With optB86b-vdW, we obtain for a freestanding sheet of MoWS₄ (C2/m) (2-layer) a CBM depth below vacuum of 4.29 eV.
Calculations on Na₆SbBi (112̄0) (P6̄m2) (slab thickness = 5.4 Å) with hybrid DFT (HSE06) yield a CBM depth below vacuum of 2.31 eV.